Computed values

transition state of the gas-phase oxygen transfer Ir(Me-amd)(CO)2 + N2O → IrO(Me-amd)(CO)2 + N2, singlet path; Me-amd: N,N'-dimethylacetamidinate
functional: ωB97X-D3(BJ)
remark: spin-contaminated
N-O distance (breaking bond): 1.57 Å
N-O Mayer bond order (breaking bond): 0.67
Ir-O distance (forming bond): 2.11 Å
Ir-O Mayer bond order (forming bond): 0.60